- Hf3FeCo8 (space group R3m): PBEsol mean spin polarization of the phonon-limited electrical conductivity 56 %, max. current spin polarization P_max over all directions (e–ph scattering only) 71 %, absolute value of the average spin polarisation of the phonon-limited current 56 %, smallest principal value of the phonon-limited resistivity tensor at 300 K 66.49 μΩ cm
- ThCo2Ni3 (space group Cmmm): PBEsol mean spin polarization of the phonon-limited electrical conductivity 52 %, max. current spin polarization P_max over all directions (e–ph scattering only) 53 %, absolute value of the average spin polarisation of the phonon-limited current 52 %, smallest principal value of the phonon-limited resistivity tensor at 300 K 22.17 μΩ cm
- Sc3Fe7B2 (space group R-3m): PBEsol mean spin polarization of the phonon-limited electrical conductivity 55 %, max. current spin polarization P_max over all directions (e–ph scattering only) 77 %, absolute value of the average spin polarisation of the phonon-limited current 55 %, smallest principal value of the phonon-limited resistivity tensor at 300 K 36.52 μΩ cm
- manganese monoboride (space group Cmcm): PBEsol mean spin polarization of the phonon-limited electrical conductivity -2 %, max. current spin polarization P_max over all directions (e–ph scattering only) 41 %, absolute value of the average spin polarisation of the phonon-limited current 2 %, smallest principal value of the phonon-limited resistivity tensor at 300 K 16.98 μΩ cm
- WCo7 (space group P-6m2): PBEsol mean spin polarization of the phonon-limited electrical conductivity 15 %, max. current spin polarization P_max over all directions (e–ph scattering only) 29 %, absolute value of the average spin polarisation of the phonon-limited current 15 %, smallest principal value of the phonon-limited resistivity tensor at 300 K 22.87 μΩ cm
- Co3ZnN (space group Pm-3m): PBEsol mean spin polarization of the phonon-limited electrical conductivity -43 %, max. current spin polarization P_max over all directions (e–ph scattering only) 43 %, absolute value of the average spin polarisation of the phonon-limited current 43 %, smallest principal value of the phonon-limited resistivity tensor at 300 K 38.03 μΩ cm
- Fe6Si2B (space group P-62m): PBEsol mean spin polarization of the phonon-limited electrical conductivity 86 %, max. current spin polarization P_max over all directions (e–ph scattering only) 88 %, absolute value of the average spin polarisation of the phonon-limited current 86 %, smallest principal value of the phonon-limited resistivity tensor at 300 K 18.68 μΩ cm
- FePt2 (space group I4/mmm): PBEsol mean spin polarization of the phonon-limited electrical conductivity 67 %, max. current spin polarization P_max over all directions (e–ph scattering only) 84 %, absolute value of the average spin polarisation of the phonon-limited current 67 %, smallest principal value of the phonon-limited resistivity tensor at 300 K 3.85 μΩ cm
- CoPd (space group Cmcm): PBEsol mean spin polarization of the phonon-limited electrical conductivity 94 %, max. current spin polarization P_max over all directions (e–ph scattering only) 95 %, absolute value of the average spin polarisation of the phonon-limited current 94 %, smallest principal value of the phonon-limited resistivity tensor at 300 K 3.41 μΩ cm
- YFeCo (space group Imma): PBEsol mean spin polarization of the phonon-limited electrical conductivity 63 %, max. current spin polarization P_max over all directions (e–ph scattering only) 74 %, absolute value of the average spin polarisation of the phonon-limited current 63 %, smallest principal value of the phonon-limited resistivity tensor at 300 K 24.24 μΩ cm
- Fe3Ni12Zn (space group P4/mmm): PBEsol mean spin polarization of the phonon-limited electrical conductivity 88 %, max. current spin polarization P_max over all directions (e–ph scattering only) 88 %, absolute value of the average spin polarisation of the phonon-limited current 88 %, smallest principal value of the phonon-limited resistivity tensor at 300 K 3.40 μΩ cm
- Co3Pd8 (space group C2/m): PBEsol mean spin polarization of the phonon-limited electrical conductivity 88 %, max. current spin polarization P_max over all directions (e–ph scattering only) 90 %, absolute value of the average spin polarisation of the phonon-limited current 88 %, smallest principal value of the phonon-limited resistivity tensor at 300 K 4.98 μΩ cm
- Mn3Co4Al (space group I4/mmm): PBEsol mean spin polarization of the phonon-limited electrical conductivity 100 %, max. current spin polarization P_max over all directions (e–ph scattering only) 100 %, absolute value of the average spin polarisation of the phonon-limited current 100 %, smallest principal value of the phonon-limited resistivity tensor at 300 K 32.69 μΩ cm
- Ra4Ir2O9 (space group P-3m1): PBEsol mean spin polarization of the phonon-limited electrical conductivity -32 %, max. current spin polarization P_max over all directions (e–ph scattering only) 71 %, absolute value of the average spin polarisation of the phonon-limited current 32 %, smallest principal value of the phonon-limited resistivity tensor at 300 K 75.48 μΩ cm
- Heusler Co2HfSn (space group Fm-3m): PBEsol mean spin polarization of the phonon-limited electrical conductivity 100 %, max. current spin polarization P_max over all directions (e–ph scattering only) 100 %, absolute value of the average spin polarisation of the phonon-limited current 100 %, smallest principal value of the phonon-limited resistivity tensor at 300 K 27.31 μΩ cm
- Mn2Pd5Au5 (space group C2/m): PBEsol mean spin polarization of the phonon-limited electrical conductivity 70 %, max. current spin polarization P_max over all directions (e–ph scattering only) 80 %, absolute value of the average spin polarisation of the phonon-limited current 70 %, smallest principal value of the phonon-limited resistivity tensor at 300 K 3.37 μΩ cm
- Fe5Si (space group P-3m1): PBEsol mean spin polarization of the phonon-limited electrical conductivity 53 %, max. current spin polarization P_max over all directions (e–ph scattering only) 68 %, absolute value of the average spin polarisation of the phonon-limited current 53 %, smallest principal value of the phonon-limited resistivity tensor at 300 K 17.69 μΩ cm
- Fe6Ge5 (space group C2/m): PBEsol mean spin polarization of the phonon-limited electrical conductivity 70 %, max. current spin polarization P_max over all directions (e–ph scattering only) 74 %, absolute value of the average spin polarisation of the phonon-limited current 70 %, smallest principal value of the phonon-limited resistivity tensor at 300 K 138.64 μΩ cm
- Ni14AlSi (space group P4/mmm): PBEsol mean spin polarization of the phonon-limited electrical conductivity 77 %, max. current spin polarization P_max over all directions (e–ph scattering only) 83 %, absolute value of the average spin polarisation of the phonon-limited current 77 %, smallest principal value of the phonon-limited resistivity tensor at 300 K 7.74 μΩ cm
- Fe8Ir (space group I4/mmm): PBEsol mean spin polarization of the phonon-limited electrical conductivity 30 %, max. current spin polarization P_max over all directions (e–ph scattering only) 33 %, absolute value of the average spin polarisation of the phonon-limited current 30 %, smallest principal value of the phonon-limited resistivity tensor at 300 K 10.90 μΩ cm
- Mn3Co8Si5 (space group Pm-3m): PBEsol mean spin polarization of the phonon-limited electrical conductivity 100 %, max. current spin polarization P_max over all directions (e–ph scattering only) 100 %, absolute value of the average spin polarisation of the phonon-limited current 100 %, smallest principal value of the phonon-limited resistivity tensor at 300 K 16.73 μΩ cm
- Fe14CoSi (space group Cmmm): PBEsol mean spin polarization of the phonon-limited electrical conductivity 43 %, max. current spin polarization P_max over all directions (e–ph scattering only) 50 %, absolute value of the average spin polarisation of the phonon-limited current 43 %, smallest principal value of the phonon-limited resistivity tensor at 300 K 18.77 μΩ cm
- FeCoP (space group Pnma): PBEsol mean spin polarization of the phonon-limited electrical conductivity 87 %, max. current spin polarization P_max over all directions (e–ph scattering only) 94 %, absolute value of the average spin polarisation of the phonon-limited current 87 %, smallest principal value of the phonon-limited resistivity tensor at 300 K 49.05 μΩ cm
- Fe3Pt13 (space group Amm2): PBEsol mean spin polarization of the phonon-limited electrical conductivity 63 %, max. current spin polarization P_max over all directions (e–ph scattering only) 67 %, absolute value of the average spin polarisation of the phonon-limited current 63 %, smallest principal value of the phonon-limited resistivity tensor at 300 K 23.04 μΩ cm
- tetragonal triiron boride (space group I-4): PBEsol (remark: relaxed again into space group I-42m) mean spin polarization of the phonon-limited electrical conductivity 27 %, max. current spin polarization P_max over all directions (e–ph scattering only) 40 %, absolute value of the average spin polarisation of the phonon-limited current 27 %, smallest principal value of the phonon-limited resistivity tensor at 300 K 57.93 μΩ cm
- FeCo3 (space group Fm-3m): PBEsol mean spin polarization of the phonon-limited electrical conductivity 91 %, max. current spin polarization P_max over all directions (e–ph scattering only) 91 %, absolute value of the average spin polarisation of the phonon-limited current 91 %, smallest principal value of the phonon-limited resistivity tensor at 300 K 3.66 μΩ cm
- MnFeB2 (space group Amm2): PBEsol mean spin polarization of the phonon-limited electrical conductivity 24 %, max. current spin polarization P_max over all directions (e–ph scattering only) 37 %, absolute value of the average spin polarisation of the phonon-limited current 24 %, smallest principal value of the phonon-limited resistivity tensor at 300 K 15.16 μΩ cm
- MnCo5Al4 (space group P4/mmm): PBEsol mean spin polarization of the phonon-limited electrical conductivity -67 %, max. current spin polarization P_max over all directions (e–ph scattering only) 71 %, absolute value of the average spin polarisation of the phonon-limited current 67 %, smallest principal value of the phonon-limited resistivity tensor at 300 K 10.32 μΩ cm
- Fe2Co5 (space group C2/m): PBEsol mean spin polarization of the phonon-limited electrical conductivity 96 %, max. current spin polarization P_max over all directions (e–ph scattering only) 98 %, absolute value of the average spin polarisation of the phonon-limited current 96 %, smallest principal value of the phonon-limited resistivity tensor at 300 K 2.80 μΩ cm
- HfFe6Ga6 (space group Immm): PBEsol mean spin polarization of the phonon-limited electrical conductivity 34 %, max. current spin polarization P_max over all directions (e–ph scattering only) 62 %, absolute value of the average spin polarisation of the phonon-limited current 34 %, smallest principal value of the phonon-limited resistivity tensor at 300 K 21.47 μΩ cm
- FeCo4 (space group I4/m): PBEsol mean spin polarization of the phonon-limited electrical conductivity 96 %, max. current spin polarization P_max over all directions (e–ph scattering only) 96 %, absolute value of the average spin polarisation of the phonon-limited current 96 %, smallest principal value of the phonon-limited resistivity tensor at 300 K 3.32 μΩ cm
- Fe3Ni4H (space group I4/mmm): PBEsol mean spin polarization of the phonon-limited electrical conductivity 85 %, max. current spin polarization P_max over all directions (e–ph scattering only) 94 %, absolute value of the average spin polarisation of the phonon-limited current 85 %, smallest principal value of the phonon-limited resistivity tensor at 300 K 3.30 μΩ cm